Computed values

formula	space group	theory	magnetic moment [μB/atom]
Rh3Cd2P	P4132	DFT-r2SCAN	0.00
Ag2BiCu4O8	Cmmm	DFT-r2SCAN	0.00
Ti13C12	R-3	DFT-r2SCAN	0.00
Cs4PtSn9	P4/nmm	r2SCAN+rVV10	0.00